Q: What does PBE0-D3(BJ) give for gaseous [BeEt2]2?
A: The electric dipole moment is 1.69 D, the HOMO level is -7.00 eV, the calculated HOMO–LUMO gap is 6.49 eV, the ZPE correction to the electronic energy is 692.1 kJ mol⁻¹, the S°_298 is 507 J/(mol K) and the wavenumber of the strongest IR-active mode in the harmonic approximation is 730 1/cm.